reaction 1.321 MoSi2(s) + MoCl5(g) → 0.4643 Mo5Si3(s) + 5/4 SiCl4(g)
functional: r²SCAN+rVV10//rev-vdW-DF2
remark: this method missed its lab check, putting depositions too far uphill
electronic reaction energy ΔEr: -2.73 eV
ΔrG at 200 °C, pi = 1 bar for every gas: -2.80 eV
ΔrG at 300 °C, pi = 1 bar for every gas: -2.82 eV
ΔrG at 400 °C, pi = 1 bar for every gas: -2.83 eV

ordered In0.75Al0.25As [P-43m], Cr_In, ordered alloy, chemical potentials referenced to the elemental phases
functional: rev-vdW-DF2 with HSE06 band edges
remark: not checked against measurements
energy of defect formation with the Fermi level at the gap centre: 1.29 eV
stable charge state q at midgap EF: 1 e

atomic F adsorbed on Mo(110) precovered with 8.0 O per nm², 1.12 nm² cell
functional: r²SCAN+rVV10//rev-vdW-DF2
remark: the same calculation in rev-vdW-DF2 missed its lab check on clean surfaces
adsorption energy, with more negative values meaning stronger binding: -5.01 eV
weakening of adsorption relative to the clean surface (positive if weaker): 0.13 eV

NH-terminated TiN(111) (a full NH monolayer on the sites of the next N layer), butanethiol adsorbed, simulation cell cross-section 0.93 nm²
functional: transition-state theory on rev-vdW-DF2//r²SCAN+rVV10
remark: not checked against measurements
log10 k_des (k_des in s⁻¹) for desorption of the intact molecule at 150 °C: 12.2

Zn(C2H5)(acac) on Co(0001), acac: acetylacetonate
functional: detailed balance with unit sticking on r²SCAN+rVV10//rev-vdW-DF2
remark: the same calculation in rev-vdW-DF2 missed its lab check on binding energies; a bond is so stretched that an adsorbate may be little more than its pieces; some starts fell apart, so it may be short-lived
log10 of the desorption rate constant in s⁻¹ at 200 °C: -1.4
log10 of the desorption rate constant in s⁻¹ at 300 °C: 2.2
log10 of the desorption rate constant in s⁻¹ at 400 °C: 4.6

an antiparallel bilayer of SnS2 sliding from AbC AcB to AbC BaC stacking, under a vertical pressure of 4 GPa, sites lettered from the bottom, anions in capitals
functional: rev-vdW-DF2
remark: the same calculation in r2SCAN+rVV10 missed its lab check; sensitive to the choice of valence shells
shear domain wall thickness in the FK model: 1.97 nm

N solute at the CSL-matched Ir(111)‖Ti(0001) interface, area per solute 1.02 nm², surface cell ratio 16:13, relative rotation 13.9°, residual Ti strain 2.7% / 2.7%
functional: RPBE
remark: the same calculation in r2SCAN missed its lab check; an idealized interface, with no sites tried inside the Ti; the interface's composition is only metastable; a lower structure may exist; the conductor would break within itself first
Rice-Wang embrittlement energy per solute atom, signed negative for embrittlers and positive for cohesion enhancers, solute ending up on the Ir fracture surface: 1.63 eV

gas-phase reaction Cu(dmap)2 + HF → CuF(dmap) + Hdmap, dmap: 1-dimethylamino-2-propoxo
functional: transition-state theory on ωB97M(2)//PBE0-D3(BJ)
remark: not checked against measurements; the saddle lies below the separated products; the reactants first form a complex; the barrier from the reactants' complex may be much higher
lg(k′/s⁻¹) at 200 °C and 100 Pa coreactant partial pressure, pseudo-first-order: 4.0
lg(k′/s⁻¹) at 300 °C and 100 Pa coreactant partial pressure, pseudo-first-order: 5.1
lg(k′/s⁻¹) at 400 °C and 100 Pa coreactant partial pressure, pseudo-first-order: 5.8

polar o-phase (Pca21) HfO2 (011) film with 6 layers of metal ions and vacuum on both sides, spontaneous polarization along c, positive termination gains 1 F⁻ and negative termination has 1 O swapped for F, both per 37 Å²
functional: r²SCAN+rVV10
remark: not checked against measurements
mean bond length of F bound to 1 cation (at the polarization's positive face): 1.90 Å
mean Bader charge of F bound to 1 cation (at the polarization's positive face): -0.69 e
avg. O bond length (O CN = 2, positive polar face): 1.97 Å
mean Bader charge qB of μ_2-O at the surface on the positive side of the polarization: -1.25 e
avg. O bond length (O CN = 3, positive polar face): 2.09 Å
mean Bader charge qB of μ_3-O at the surface on the positive side of the polarization: -1.29 e

non-crystalline In-Zn oxide of metal composition In:Zn = 5:1, O atom (bonded to 2 In and 2 Zn at 1.98 to 2.17 Å), no defects, quench #1
functional: HSE06 on r²SCAN geometries
remark: such values missed their lab check; a learned potential made the glass
C_Q (e²qQ/h) of ¹⁷O: -2.49 MHz

reaction 2 NiCp(NO)(g) + 2 SiHCl3(g) + H2(g) → Ni2Si(s) + SiCl4(g) + 2 CpH(g) + 2 NO(g) + 2 HCl(g)
functional: RPBE//rev-vdW-DF2
remark: this method missed its lab check, putting depositions too far uphill
electronic reaction energy ΔEr: 1.98 eV
ΔrG at 200 °C, pi = 1 bar for every gas: 0.53 eV
ΔrG at 300 °C, pi = 1 bar for every gas: 0.23 eV
ΔrG at 400 °C, pi = 1 bar for every gas: -0.06 eV

3C-silicon carbide, diffusion of interstitial gallium, path: the lowest for long-range travel, charge +3
functional: PBEsol
remark: a rival form or path lies close; not checked against measurements
ΔP_min, lowest principal value of the transition-state elastic dipole tensor less the orientational average of the ground-state one (P > 0 for expansion): -5.8 eV
ΔP2 (ΔP1 ≤ ΔP2 ≤ ΔP3), principal values of the saddle-point elastic dipole minus the orientation-averaged ground-state dipole, positive = expansive: 6.5 eV
largest eigenvalue of ΔPij = Pij(saddle) − ⟨Pij(ground state)⟩ averaged over orientations (positive for lattice expansion): 6.5 eV

Ti5Si3 (pentatitanium trisilicide) [P6_3/mcm], Co_Ti, lowest-energy inequivalent site, rich limits bounded by the elemental phases or spontaneous vacancy formation, competing compounds not considered
functional: optB86b-vdW on r²SCAN geometries
remark: not checked against measurements
heat of solution of bulk cobalt at the Ti-rich limit: 0.80 eV
heat of solution of bulk cobalt at the Si-rich limit: -0.44 eV

an isolated pair of neutral Be and Mo atoms, lowest electronic state found, relative to the separate atoms
functional: scalar-relativistic LDA
remark: not checked against measurements
interatomic potential at 0.35 Å: 1015.9 eV
interatomic potential at 0.4 Å: 716.8 eV
interatomic potential at 0.45 Å: 517.0 eV
interatomic potential at 0.5 Å: 381.3 eV
interatomic potential at 0.6 Å: 219.8 eV
interatomic potential at 0.7 Å: 132.8 eV

single Co atom on freestanding 1T-ZrS2 monolayer with two S vacancies at nearest sites on opposite faces
functional: RPBE on r²SCAN+rVV10 geometries
remark: the same calculation in r2SCAN+rVV10 missed its lab check; the empty opening is metastable
binding strength at the deepest site, measured from the isolated atom (positive if bound): 4.11 eV
energy of the transition state for crossing the sheet, with the free atom as zero: -2.45 eV
energy of the lowest-energy site referenced to the adatom on the pristine sheet: -0.75 eV
energy of the penetration transition state referenced to the adatom on the pristine sheet: 0.91 eV

Sc-doped tetragonal (P42/nmc) ZrO2 with Sc on 12.5% of cation sites and compensating vacancies on 3.12% of O sites, zero external stress, random alloy modelled by one Zr28Sc4O62 SQS
functional: HSE06 on r²SCAN+rVV10 geometries
remark: not checked against measurements; the polar phase is strongly distorted
energy of the highest filled state with respect to the polar Pca2_1 phase's, with the anions as the alignment reference: -0.12 eV
conduction band minimum relative to that of the polar Pca21 phase (aligned at the anions): 0.27 eV

gaseous TeOF4, name: tetrafluorooxotellurium
functional: ωB97M-V//ωB97X-D3(BJ)
remark: not checked against measurements
ionization energy without geometry relaxation: 12.74 eV
adiabatic ionization energy: 11.88 eV
electron affinity (vertical): 2.26 eV
VDE of the anion: 5.20 eV

bare Rh(111), C atom (in C8H10O2Ru; bonded to O and Ru, and to Rh of the surface; one of 2 alike) of the adsorbed product of the step Ru(dmbd)(CO)3 → Ru(dmbd)(CO)2* + CO* (dmbd = 2,3-dimethylbutadiene), coverage 1.01 per nm²
functional: PBEsol ΔSCF on r²SCAN+rVV10 geometries
remark: its lab check passed, but had no case like this; the product may have lower forms
C 1s core-level binding energy relative to EF (calibrated against one experimental peak): 285.62 eV

amorphous In-Ga-Zn-O (In:Ga:Zn = 1:3:2), H atom (neighbours Ga at 1.71 Å (which has 4 O), Zn at 1.72 Å (3 O); nearest O at 2.65 and 2.73 Å) at an O vacancy holding one H (charge +1; as H on metal; the missing O was bonded to 1 In, 1 Ga and 1 Zn; nearest metals Zn at 1.7 Å, Ga at 2.0 Å, In at 2.6 Å, Ga at 3.1 Å and Ga at 3.2 Å)
functional: r2SCAN
remark: such values missed their lab check, which had only other elements; a learned potential made the glass
²H quadrupole coupling constant C_Q: 0.066 MHz
asymmetry ηQ of the quadrupole coupling tensor: 0.31

zinc-blende GeSi [F-43m], Hf on Ge's site, ordered model, neutral, Hf relaxed off the site, 1e20 defects/cm³
functional: HSE06 (partly with r²SCAN force constants) + T-matrix and Boltzmann transport
remark: the same calculation in r2SCAN missed its lab check; from a small supercell, whose images affect the defect strongly; the real, disordered material conducts heat much less well
average phonon-defect relaxation rate 1/τ at 0.5 THz, force-constant change only: 0.059 ns⁻¹
average phonon-defect relaxation rate 1/τ at 1 THz, force-constant change only: 1.1 ns⁻¹
average phonon-defect relaxation rate 1/τ at 1.5 THz, force-constant change only: 9.9 ns⁻¹
average phonon-defect relaxation rate 1/τ at 2 THz, force-constant change only: 120 ns⁻¹
average phonon-defect relaxation rate 1/τ at 3 THz, force-constant change only: 100 ns⁻¹
average phonon-defect relaxation rate 1/τ at 4 THz, force-constant change only: 68 ns⁻¹

amorphous Ga-Zn oxide (Ga:Zn = 2:1), Ga atom (bonded to 4 O and 1 H; to 4 O without the defect; 2.13 Å from the defect) at interstitial H (charge -1; as H on metal; nearest metals Ga at 1.6 Å, Ga at 2.1 Å, Ga at 2.9 Å, Zn at 3.1 Å and Zn at 3.2 Å)
functional: r2SCAN
remark: not checked against measurements; a learned potential made the glass; usually not the lowest form at this charge; includes a lasting rearrangement of the glass; without the cell's charged background, about 0.2 eV higher per unit of positive charge; with the core hole its sign may differ
ΔEB(Ga 1s, initial state) with respect to the pristine-film Ga average: -0.20 eV
ΔEB(Ga 1s, initial state) with respect to the same site in the defect-free cell: -0.03 eV

wurtzite GaN [P63mc], Sc on Ga's site next to a vacancy of N, net spin 1 μB at charge +2 and 0 μB at charge +1
functional: HISS
remark: such barriers missed their lab check, and real ones can be far lower
classical activation energy for electron capture at charge +2, from the CC diagram: 1.51 eV
Marcus electron-capture barrier, q = +2: 1.42 eV
classical h⁺ capture barrier (CCD curve crossing, q_initial = +1): 0.00 eV
Marcus barrier for hole capture in charge state +1: 0.00 eV

an adlayer of NH on Al/Rh-terminated RhAl(110), 1.01 nm² cell
functional: rev-vdW-DF2
remark: not checked against measurements
mean energy of formation per adsorbate from NH3(g) and H2(g) at 1.0 per nm²: -0.24 eV
mean energy of formation per adsorbate from NH3(g) and H2(g) at 4.0 per nm²: -0.24 eV
mean energy of formation per adsorbate from NH3(g) and H2(g) at 5.9 per nm²: -0.20 eV
mean energy of formation per adsorbate from NH3(g) and H2(g) at 7.9 per nm²: -0.10 eV

gas-phase dissociative ionization e⁻ + BH2(OEt) → BH(OEt) + H⁺ + 2 e⁻
functional: PBE0-D3(BJ)//ωB97X-D3(BJ)
remark: not checked against measurements
thermochemical threshold Eth(0 K): 17.88 eV